Simulation summary

Calculations on Zn substituting for Cu in FePt6Cu [P4/mmm] (1 in 4) with DFT (r2SCAN) yield an electronic density of states near the Fermi level (within about 0.4 eV) of 0.734 states/eV per atom, a spin polarisation near the Fermi level of -4.36 %, a net spin magnetization integrated over the cell of 18.33 μ_B and a maximum local spin moment of 3.491 μ_B.